First-principles data

Crystal, Symmetry, Functional, C11 [GPa], C12 [GPa], C13 [GPa], C22 [GPa], C23 [GPa], C33 [GPa]
CaMnP2O7, P-1, r2SCAN+U, 72.6, 45.2, 58.6, 175, 46.0, 163